DFT results

1. H2HfPo in R3m: r2SCAN meta-GGA E_above_hull 43 meV atom⁻¹, E_coh per atom 3.71 eV/atom, density ρ 11 g/cc, DFT+SOC formation energy -0.363 eV/atom
2. ordered In0.8Ga0.2 in P4/nbm: r2SCAN meta-GGA average atomic basin volume of indium from Bader analysis 26.3 Å³, average atomic basin volume of gallium from Bader analysis 21.6 Å³
3. C28H32N2O4S4 in P-1: r2SCAN+rVV10 shifted to the HSE06 gap refractive index n for 589 nm light polarised at 42° to the c axis 1.73, refractive index at 589 nm for light polarized at 31° to a 1.79, n (λ = 589 nm, E at 22° to b) 1.89
4. CaCuGa in Pnma: r2SCAN meta-GGA plasma frequency 4.01 eV, v_F,rms 5.44 ×10⁵ m/s, ρ·λ 18.1 ×10⁻¹⁶ Ω m², lowest plasma frequency ω_p 3.43 eV, maximum plasma frequency 4.45 eV, best-axis ρλ 15.1 ×10⁻¹⁶ Ω m²
5. In2PdPt2Ti3Zn in Amm2: r2SCAN meta-GGA elastic stiffness C11 168 GPa, elastic stiffness C12 109 GPa, elastic stiffness C13 112 GPa, elastic stiffness C22 256 GPa, elastic stiffness C23 122 GPa, elastic stiffness C33 253 GPa
6. Ag8CuIn2 in C2/m: r2SCAN meta-GGA volume per atom 18 Å³ per atom
7. F7K2Te in C2/c: HSE06 hybrid DFT theoretical lowest direct bandgap 1.70 eV, theoretical E_gap with SO coupling 1.60 eV
8. Bi2IrO6Sr in P2_1/c: r2SCAN meta-GGA m_e* along b 3.9 m₀, m_e* at 10° from c 11 m₀, m_e* (10° from a*) 27 m₀